DFT results

Q: What does r2SCAN meta-GGA give for Y6Ni2In in Immm?
A: The imaginary part of the interband dielectric function at 0.5 eV is 53, the imaginary part of the interband dielectric function at 0.75 eV is 43, the imaginary part of the interband dielectric function at 1 eV is 39, the imaginary part of the interband dielectric function at 1.25 eV is 33, the imaginary part of the interband dielectric function at 1.5 eV is 24 and the imaginary part of the interband dielectric function at 2 eV is 16.

Task: estimate the r2SCAN meta-GGA result for Hf4AuSiC2 in P-6m2, no. 187.
Answer: plasma frequency 3.44 eV, rms Fermi velocity ⟨v_F²⟩^(1/2) 4.08 ×10⁵ m/s, figure of merit ρ0λ 19.0 ×10⁻¹⁶ Ω m², smallest intraband plasma frequency 2.26 eV, largest intraband plasma frequency 3.89 eV and figure of merit ρλ along the optimal transport axis 15.4 ×10⁻¹⁶ Ω m²

Q: What does r²SCAN+rVV10 give for (NH4)3Zr2(SO4)F9·2H2O in C2/m, no. 12?
A: The CB effective mass mn* within the layers is 36 m_e, the conduction-band density-of-states effective mass is 18 m_e, the conduction-band effective DOS at room temperature is 1.8e+21 cm⁻³, the spacing of the two lowest CBs is 0.00 eV, the valence-band hole effective mass is 25 m_e and the effective hole mass in the layer plane is 16 m_e.

Q: What does r2SCAN meta-GGA give for KRhCdH6 in P312, no. 149?
A: The conduction-band density-of-states effective mass is 1.4 m_e, the conduction-band effective DOS at room temperature is 4.1e+19 cm⁻³, the spacing of the two lowest CBs is 1.67 eV, the valence-band hole effective mass is 1.0 m_e, the valence band DOS mass is 1.7 m_e and the effective density of states for holes at room temperature is 5.6e+19 cm⁻³.